Calculated properties

Q: What does r2SCAN with spin–orbit coupling + Boltzmann transport with a constant relaxation time give for Zr2Cu [I4/mmm] (r2SCAN structure) (remark: the same calculation in r2SCAN missed its lab check on Hall coefficients for a constant mean free path; the lattice has imaginary phonons at 295 K in one or more functionals; the mean Hall coefficient's sign depends on the scattering that is assumed)?
A: The weak-field ordinary Hall coefficient at 295 K with the magnetic field along the a axis is 0.936 ×10⁻¹⁰ m³/C, the ordinary weak-field Hall coefficient at 295 K with the field along the c axis (negative for electron-like carriers) is -1.44 ×10⁻¹⁰ m³/C and the orientationally averaged weak-field ordinary Hall coefficient at 295 K is 0.144 ×10⁻¹⁰ m³/C.

Task: estimate the a collision-limit estimate on PBE0-D3(BJ) result for the gas-phase reaction HfCp2(OH)2 → HfCp2(OH) + OH (remark: not checked against measurements).
Answer: log10 of the upper limit to the high-pressure-limit rate constant (s⁻¹) at 200 °C -30.8, log10 of the upper limit to the high-pressure-limit rate constant (s⁻¹) at 300 °C -22.2 and log10 of the upper limit to the high-pressure-limit rate constant (s⁻¹) at 400 °C -16.1

Q: What does PBE0-D3(BJ)/SMD//B3LYP-D4 with no outer waters and a literature proton hydration energy give for the aqueous half-reaction [Ir(NH3)3(H2O)3]⁴⁺ + e⁻ ⇌ [Ir(NH3)3(H2O)3]³⁺ (remark: the same calculation in ωB97M-V/SMD missed its lab check; the method's mean absolute error on like measurements is 0.38 V)?
A: The standard electrode potential relative to the standard hydrogen electrode (SHE) is 2.93 V.

Task: estimate the r2SCAN-D4/SMD//B3LYP-D4 with no outer waters result for the ligand substitution [Ni(H2O)6]²⁺ + C6H4N3⁻ ⇄ [Ni(C6H4N3)(H2O)5]⁺ + H2O in aqueous medium (ligand, in any protonation state: benzotriazole) (remark: the same calculation in ωB97M-V/SMD missed its lab check; the method's mean absolute error on like measurements is 8.8 log units).
Answer: log K for binding at 25 °C 8.6

Q: What does LDA on r2SCAN+rVV10 geometries give for a substrate-free HfO2 film 8 cation layers thick, cut parallel to the (112) plane of the tetragonal P42/nmc crystal (Miller indices refer to a 3.6 × 3.6 × 5.2 Å cell, 1 O per 36 Å² cell on each surface replaced by 2 Cl each) (remark: not checked against measurements)?
A: The parent-crystal ΔE vs. bulk monoclinic (P21/c) is 114.6 meV per cation.

Task: estimate the scalar-relativistic PBE0 result for an isolated pair of neutral P and Nb atoms (lowest electronic state found, spin-unrestricted) (remark: unlike r2SCAN's).
Answer: net number of unpaired spins at a separation of 0.25 Å 0.00, net number of unpaired spins at a separation of 0.3 Å 0.00, net number of unpaired spins at a separation of 0.35 Å 0.00, net number of unpaired spins at a separation of 0.4 Å 0.00, net number of unpaired spins at a separation of 1 Å 0.00 and net number of unpaired spins at a separation of 1.2 Å 2

Q: What does DFT (r2SCAN) give for the C-Ge pair (C_O–Ge_Si) in α-quartz SiO2 (charge -2, atom: Ge with 3 O at 1.78 to 1.80 Å and 1 C at 1.81 Å, part of the defect)?
A: The net Bader charge on Ge in the ground state is 2.22 e.

Task: estimate the r2SCAN + Boltzmann transport with a constant relaxation time result for A15 Mo3Pt [Pm-3n, cubic] (r2SCAN-relaxed structure) (remark: this method missed its lab check on Hall coefficients for a constant mean free path; the lattice has imaginary phonons at 295 K in one or more functionals).
Answer: weak-field ordinary Hall coefficient at 295 K -1.58 ×10⁻¹⁰ m³/C

Q: What does r2SCAN ΔSCF on r2SCAN+rVV10 geometries give for a surface O atom (bonded to Ir, and to Hf of the adsorbate; 0.8 Å above the adsorbate-free surface's top heavy atom) beside reacted HfI4 (split into HfI3 (on Ir and O) and I (on Ir)) on Ir(111), with a quarter layer of O in fcc hollows (2×2) (coverage 0.98 per nm²) (remark: its lab check passed, but had no case like this; other products may be lower)?
A: The O 1s BE (vs. E_F, one-point calibration to experiment) is 528.98 eV.

Q: What does rev-vdW-DF2 give for a single Ti dopant replacing a host atom 2.5 Å under the Cu(110) surface (remark: this method missed its lab check on pure metals)?
A: The substitutional energy of Ti at the Cu site (μ_Ti and μ_Cu from the pure solids) is -0.03 eV and the solute segregation energy (zero at the corresponding site 3.7 Å deep, negative where this site is more stable) is -0.25 eV.

Task: estimate the r2SCAN ΔSCF on r2SCAN+rVV10 geometries result for an F atom (in F5W; bonded to W, and to Ru of the surface; F-W 2.04 Å, F-surface Ru 2.27 Å; one of 2 alike) of the adsorbed product of the step WF6 → WF5* + F* on bare Ru(0001) slab (surface concentration Γ = 0.99 nm⁻²) (remark: its lab check passed, but had no case like this; the product may have lower forms).
Answer: F 1s BE (vs. E_F, one-point calibration to experiment) 683.62 eV

Q: What does HSE06+rVV10 on r2SCAN+rVV10 geometries give for one Ti atom on a free-standing octahedral (1T) PtSe2 monolayer missing one Se atom from the upper face and a nearest Se atom from the lower face (remark: the same calculation in r2SCAN+rVV10 missed its lab check; may not be converged)?
A: The transition-state energy for penetration relative to the free atom is -5.68 eV.

Task: estimate the binary-encounter-Bethe (BEB) theory on Hartree-Fock orbitals with an ωB97M-V threshold result for gaseous SiCl2(SH) (name: dichloro(sulfanyl)silicon) (remark: not checked against measurements).
Answer: Maxwellian electron-impact ionization rate coefficient at T_e = 2 eV 3.7e-16 m³/s, Maxwellian electron-impact ionization rate coefficient at T_e = 3 eV 2.8e-15 m³/s, Maxwellian electron-impact ionization rate coefficient at T_e = 5 eV 1.8e-14 m³/s and Maxwellian electron-impact ionization rate coefficient at T_e = 10 eV 9.3e-14 m³/s

Task: estimate the RPBE result for diffusion of the interstitial H along the coincidence interface of Al3Sc(111) with O-terminated α-quartz SiO2(0001) (3:4 lattice match, 30° rotation, strains of 1.7% and 1.7% in SiO2) (remark: the same calculation in r2SCAN missed its lab check; an idealized interface; a lower structure may exist).
Answer: point-defect segregation energy from bulk Al3Sc (negative if exothermic) -1.23 eV

Task: estimate the scalar-relativistic Hartree-Fock result for an isolated system of one neutral sulfur atom and one neutral cobalt atom (lowest potential curve found, separated-atom asymptote set to zero) (remark: not checked against measurements).
Answer: interatomic potential at 1.8 Å 0.696 eV

Task: estimate the r2SCAN+rVV10//rev-vdW-DF2 result for the reaction CH2CHCHC* → CHCHCHC* + H* on Si-terminated C54-TiSi2(111) (remark: the same calculation in rev-vdW-DF2 missed its lab check; the surface itself rearranges).
Answer: activation energy (E_a) relative to the adsorbed reactant state 0.88 eV